Sr2Pt2Al3GaSi2 [C2] / r²SCAN / ΔH_f: -0.81 eV atom⁻¹
FrCrSe2 [R3m] / GGA-PBEsol / ΔH_f: -0.69 eV atom⁻¹
dihafnium nitride [Pnnm] / SevenNet-0 (machine-learned potential) / ΔH_f: -1.30 eV atom⁻¹
La2Ir2Cu [Immm] / optB88-vdW (remark: doubtful: it includes the strain energy of another functional's geometry) / ΔH_f: -0.62 eV atom⁻¹